First-principles data

Compound & Symmetry & Case & Method & Remark & Result \\
\hline
TaSeO$_{5}$ & P1, No. 1 & holes & r2SCAN+SOC & The holes are so heavy that they may hop rather than move in bands, which the calculation assumes & thermopower S with 1e+18 carriers/cm³ at 900 K 798 μV/K; thermopower S with 1e+19 carriers/cm³ at 900 K 600 μV/K; thermopower S with 1e+20 carriers/cm³ at 900 K 401 μV/K; thermopower S with 1e+21 carriers/cm³ at 900 K 199 μV/K \\
antiperovskite Sr$_{3}$PbO & - & holes & r2SCAN+SOC & The undoped crystal's own electrons and holes change the coefficient by 10 μV/K or more up to 10¹⁹ per cm³ at 300 K, up to 10¹⁹ at 600 K and up to 10²⁰ at 900 K, and the second set's often at heavier doping and lower temperature too. Those values hang on the gap, and on giving electrons and holes the same relaxation time. r2SCAN usually makes a gap too narrow. HSE06 gives these bands a gap of 0.02 eV & thermopower S with 1e+18 carriers/cm³ at 900 K 34 μV/K; thermopower S with 1e+19 carriers/cm³ at 900 K 56 μV/K; thermopower S with 1e+20 carriers/cm³ at 900 K 104 μV/K \\
Mg$_{5}$ZnO$_{6}$ & C2/m, No. 12 & holes & r2SCAN+SOC & - & thermopower S with 1e+18 carriers/cm³ at 900 K 791 μV/K; thermopower S with 1e+19 carriers/cm³ at 900 K 593 μV/K; thermopower S with 1e+20 carriers/cm³ at 900 K 397 μV/K; thermopower S with 1e+21 carriers/cm³ at 900 K 217 μV/K \\
Na2PtH4 & I4/mmm & holes & r2SCAN+SOC & - & thermopower S with 1e+18 carriers/cm³ at 900 K 824 μV/K; thermopower S with 1e+19 carriers/cm³ at 900 K 626 μV/K; thermopower S with 1e+20 carriers/cm³ at 900 K 428 μV/K; thermopower S with 1e+21 carriers/cm³ at 900 K 229 μV/K \\
Sn5TeSe4 & C2/m & electrons & HSE06+SOC & - & thermopower S with 1e+18 carriers/cm³ at 900 K -3 μV/K; thermopower S with 1e+19 carriers/cm³ at 900 K -43 μV/K; thermopower S with 1e+20 carriers/cm³ at 900 K -173 μV/K; thermopower S with 1e+21 carriers/cm³ at 900 K -78 μV/K \\
thulium trihydride & P$\bar{3}$c1, No. 165 & electrons & r2SCAN+SOC & The undoped crystal's own electrons and holes change the coefficient by 10 μV/K or more up to 10¹⁹ per cm³ at 300 K, up to 10²⁰ at 600 K and up to 10²⁰ at 900 K, and the second set's often at heavier doping and lower temperature too. Those values, of which some even have their sign reversed, hang on the gap, and on giving electrons and holes the same relaxation time. r2SCAN can close a real gap. In the DFT code and without spin-orbit coupling, HSE06 gives these bands a gap of 0.12 eV & thermopower S with 1e+18 carriers/cm³ at 900 K 8 μV/K; thermopower S with 1e+19 carriers/cm³ at 900 K -1 μV/K; thermopower S with 1e+20 carriers/cm³ at 900 K -72 μV/K \\
rubidium aluminate & Fd$\bar{3}$m, No. 227 & holes & r2SCAN+SOC & - & thermopower S with 1e+18 carriers/cm³ at 900 K 844 μV/K; thermopower S with 1e+19 carriers/cm³ at 900 K 645 μV/K; thermopower S with 1e+20 carriers/cm³ at 900 K 447 μV/K; thermopower S with 1e+21 carriers/cm³ at 900 K 248 μV/K \\
orthorhombic zinc germanium nitride & Pna2$_{1}$, No. 33 & electrons & HSE06+SOC & - & thermopower S with 1e+18 carriers/cm³ at 900 K -444 μV/K; thermopower S with 1e+19 carriers/cm³ at 900 K -251 μV/K; thermopower S with 1e+20 carriers/cm³ at 900 K -94 μV/K \\
CaGa$_{2}$As$_{2}$O$_{7}$ & R32, No. 155 & holes & HSE06+SOC & - & thermopower S with 1e+18 carriers/cm³ at 900 K 839 μV/K; thermopower S with 1e+19 carriers/cm³ at 900 K 641 μV/K; thermopower S with 1e+20 carriers/cm³ at 900 K 442 μV/K; thermopower S with 1e+21 carriers/cm³ at 900 K 243 μV/K \\
BaSrZnP2 & Cmc2_1 & holes & HSE06+SOC & - & thermopower S with 1e+18 carriers/cm³ at 900 K 656 μV/K; thermopower S with 1e+19 carriers/cm³ at 900 K 460 μV/K; thermopower S with 1e+20 carriers/cm³ at 900 K 273 μV/K; thermopower S with 1e+21 carriers/cm³ at 900 K 112 μV/K \\
MgHg$_{3}$S$_{4}$ & P$\bar{4}$3m, No. 215 & electrons & r2SCAN+SOC & The undoped crystal's own electrons and holes change the coefficient by 10 μV/K or more up to 10¹⁸ per cm³ at 900 K, and the second set's often at heavier doping and lower temperature too. Those values hang on the gap, and on giving electrons and holes the same relaxation time. r2SCAN usually makes a gap too narrow. HSE06 gives these bands a gap of 1.36 eV & thermopower S with 1e+18 carriers/cm³ at 900 K -341 μV/K; thermopower S with 1e+19 carriers/cm³ at 900 K -190 μV/K; thermopower S with 1e+20 carriers/cm³ at 900 K -71 μV/K \\
tripotassium sodium disulfate & P$\bar{3}$m1, No. 164 & electrons & r2SCAN+SOC & - & thermopower S with 1e+18 carriers/cm³ at 900 K -551 μV/K; thermopower S with 1e+19 carriers/cm³ at 900 K -354 μV/K; thermopower S with 1e+20 carriers/cm³ at 900 K -170 μV/K \\
antifluorite magnesium germanide & Fm$\bar{3}$m, No. 225 & electrons & HSE06+SOC & - & thermopower S with 1e+18 carriers/cm³ at 900 K -80 μV/K; thermopower S with 1e+19 carriers/cm³ at 900 K -260 μV/K; thermopower S with 1e+20 carriers/cm³ at 900 K -206 μV/K; thermopower S with 1e+21 carriers/cm³ at 900 K -93 μV/K \\
Ge2SiO6 & C2/c & holes & r2SCAN+SOC & - & thermopower S with 1e+18 carriers/cm³ at 900 K 819 μV/K; thermopower S with 1e+19 carriers/cm³ at 900 K 620 μV/K; thermopower S with 1e+20 carriers/cm³ at 900 K 422 μV/K; thermopower S with 1e+21 carriers/cm³ at 900 K 220 μV/K \\
2-manganese tetraphosphide & - & holes & r2SCAN+SOC & The undoped crystal's own electrons and holes change the coefficient by 10 μV/K or more up to 10¹⁸ per cm³ at 600 K and up to 10²⁰ at 900 K, and the second set's often at heavier doping and lower temperature too. Those values, of which some even have their sign reversed, hang on the gap, and on giving electrons and holes the same relaxation time. r2SCAN usually makes a gap too narrow. HSE06 gives these bands a gap of 1.52 eV & thermopower S with 1e+18 carriers/cm³ at 900 K -13 μV/K; thermopower S with 1e+19 carriers/cm³ at 900 K 217 μV/K; thermopower S with 1e+20 carriers/cm³ at 900 K 376 μV/K; thermopower S with 1e+21 carriers/cm³ at 900 K 201 μV/K \\
SrAg$_{2}$Se$_{2}$ & P$\bar{3}$m1, No. 164 & electrons & r2SCAN+SOC & - & thermopower S with 1e+18 carriers/cm³ at 900 K -395 μV/K; thermopower S with 1e+19 carriers/cm³ at 900 K -211 μV/K; thermopower S with 1e+20 carriers/cm³ at 900 K -78 μV/K \\
bismuth metasilicate & C2/c, No. 15 & electrons & r2SCAN+SOC & - & thermopower S with 1e+18 carriers/cm³ at 900 K -723 μV/K; thermopower S with 1e+19 carriers/cm³ at 900 K -524 μV/K; thermopower S with 1e+20 carriers/cm³ at 900 K -327 μV/K; thermopower S with 1e+21 carriers/cm³ at 900 K -136 μV/K \\
LaTa$_{3}$O$_{9}$ & Pnma, No. 62 & holes & r2SCAN+SOC & - & thermopower S with 1e+18 carriers/cm³ at 900 K 768 μV/K; thermopower S with 1e+19 carriers/cm³ at 900 K 570 μV/K; thermopower S with 1e+20 carriers/cm³ at 900 K 372 μV/K; thermopower S with 1e+21 carriers/cm³ at 900 K 182 μV/K \\
rock-salt SnS & Fm-3m & electrons & HSE06+SOC & - & thermopower S with 1e+18 carriers/cm³ at 900 K -16 μV/K; thermopower S with 1e+19 carriers/cm³ at 900 K -41 μV/K; thermopower S with 1e+20 carriers/cm³ at 900 K -142 μV/K; thermopower S with 1e+21 carriers/cm³ at 900 K -75 μV/K \\
Bi2Te3-type diindium tritelluride & - & electrons & r2SCAN+SOC & The undoped crystal's own electrons and holes change the coefficient by 10 μV/K or more up to 10²¹ per cm³ at 300 K, up to 10²¹ at 600 K and up to 10²¹ at 900 K, and the second set's often at heavier doping and lower temperature too. Those values, of which some even have their sign reversed, hang on the overlap, and on giving electrons and holes the same relaxation time. r2SCAN can close a real gap. HSE06 gives these bands no gap & thermopower S with 1e+18 carriers/cm³ at 900 K 2 μV/K; thermopower S with 1e+19 carriers/cm³ at 900 K 2 μV/K; thermopower S with 1e+20 carriers/cm³ at 900 K 1 μV/K; thermopower S with 1e+21 carriers/cm³ at 900 K -12 μV/K \\
SrBiSbO$_{6}$ & P$\bar{3}$1c, No. 163 & electrons & r2SCAN+SOC & - & thermopower S with 1e+18 carriers/cm³ at 900 K -555 μV/K; thermopower S with 1e+19 carriers/cm³ at 900 K -358 μV/K; thermopower S with 1e+20 carriers/cm³ at 900 K -175 μV/K; thermopower S with 1e+21 carriers/cm³ at 900 K -52 μV/K \\
β-germanium(IV) nitride & P6$_{3}$/m, No. 176 & electrons & HSE06+SOC & - & thermopower S with 1e+18 carriers/cm³ at 900 K -470 μV/K; thermopower S with 1e+19 carriers/cm³ at 900 K -276 μV/K; thermopower S with 1e+20 carriers/cm³ at 900 K -110 μV/K \\
Ba2BiVO6 & Cmc21 & holes & HSE06+SOC & - & thermopower S with 1e+18 carriers/cm³ at 900 K 763 μV/K; thermopower S with 1e+19 carriers/cm³ at 900 K 564 μV/K; thermopower S with 1e+20 carriers/cm³ at 900 K 365 μV/K; thermopower S with 1e+21 carriers/cm³ at 900 K 159 μV/K \\
Pb$_{6}$S$_{5}$ & C2/m, No. 12 & holes & r2SCAN+SOC & The undoped crystal's own electrons and holes change the coefficient by 10 μV/K or more up to 10²⁰ per cm³ at 300 K, up to 10²⁰ at 600 K and up to 10²¹ at 900 K, and the second set's often at heavier doping and lower temperature too. Those values, of which some even have their sign reversed, hang on the overlap, and on giving electrons and holes the same relaxation time. r2SCAN can close a real gap. HSE06 gives these bands no gap & thermopower S with 1e+18 carriers/cm³ at 900 K -9 μV/K; thermopower S with 1e+19 carriers/cm³ at 900 K -8 μV/K; thermopower S with 1e+20 carriers/cm³ at 900 K 1 μV/K; thermopower S with 1e+21 carriers/cm³ at 900 K 42 μV/K \\
Bi$_{2}$TeO$_{6}$ & P2$_{1}$/c, No. 14 & electrons & r2SCAN+SOC & - & thermopower S with 1e+18 carriers/cm³ at 900 K -784 μV/K; thermopower S with 1e+19 carriers/cm³ at 900 K -586 μV/K; thermopower S with 1e+20 carriers/cm³ at 900 K -387 μV/K; thermopower S with 1e+21 carriers/cm³ at 900 K -187 μV/K \\
Ta2FePtSn2 & I-42d & electrons & HSE06+SOC & - & thermopower S with 1e+18 carriers/cm³ at 900 K -665 μV/K; thermopower S with 1e+19 carriers/cm³ at 900 K -475 μV/K; thermopower S with 1e+20 carriers/cm³ at 900 K -284 μV/K; thermopower S with 1e+21 carriers/cm³ at 900 K -136 μV/K \\
β-Ca$_{3}$Al$_{2}$N$_{4}$ & - & holes & HSE06+SOC & - & thermopower S with 1e+18 carriers/cm³ at 900 K 734 μV/K; thermopower S with 1e+19 carriers/cm³ at 900 K 536 μV/K; thermopower S with 1e+20 carriers/cm³ at 900 K 341 μV/K; thermopower S with 1e+21 carriers/cm³ at 900 K 164 μV/K \\
Ga$_{2}$GeTe & I$\bar{4}$2d, No. 122 & holes & r2SCAN+SOC & The undoped crystal's own electrons and holes change the coefficient by 10 μV/K or more up to 10¹⁸ per cm³ at 900 K, and the second set's often at heavier doping and lower temperature too. Those values hang on the gap, and on giving electrons and holes the same relaxation time. r2SCAN usually makes a gap too narrow. HSE06 gives these bands a gap of 1.00 eV & thermopower S with 1e+18 carriers/cm³ at 900 K 226 μV/K; thermopower S with 1e+19 carriers/cm³ at 900 K 394 μV/K; thermopower S with 1e+20 carriers/cm³ at 900 K 220 μV/K; thermopower S with 1e+21 carriers/cm³ at 900 K 95 μV/K \\
ZnTi(SO$_{4}$)$_{3}$ & R3c, No. 161 & holes & HSE06+SOC & The holes are so heavy that they may hop rather than move in bands, which the calculation assumes & thermopower S with 1e+18 carriers/cm³ at 900 K 873 μV/K; thermopower S with 1e+19 carriers/cm³ at 900 K 675 μV/K; thermopower S with 1e+20 carriers/cm³ at 900 K 476 μV/K; thermopower S with 1e+21 carriers/cm³ at 900 K 276 μV/K \\
BaCa$_{3}$Si$_{10}$O$_{6}$N$_{12}$ & P1, No. 1 & holes & r2SCAN+SOC & - & thermopower S with 1e+18 carriers/cm³ at 900 K 722 μV/K; thermopower S with 1e+19 carriers/cm³ at 900 K 524 μV/K; thermopower S with 1e+20 carriers/cm³ at 900 K 326 μV/K; thermopower S with 1e+21 carriers/cm³ at 900 K 135 μV/K \\
Sr$_{2}$Sb$_{2}$O$_{2}$S$_{3}$ & C2/m, No. 12 & electrons & HSE06+SOC & - & thermopower S with 1e+18 carriers/cm³ at 900 K -649 μV/K; thermopower S with 1e+19 carriers/cm³ at 900 K -451 μV/K; thermopower S with 1e+20 carriers/cm³ at 900 K -259 μV/K; thermopower S with 1e+21 carriers/cm³ at 900 K -93 μV/K \\
BaMgPF & P4/nmm, No. 129 & electrons & HSE06+SOC & - & thermopower S with 1e+18 carriers/cm³ at 900 K -568 μV/K; thermopower S with 1e+19 carriers/cm³ at 900 K -371 μV/K; thermopower S with 1e+20 carriers/cm³ at 900 K -188 μV/K; thermopower S with 1e+21 carriers/cm³ at 900 K -72 μV/K \\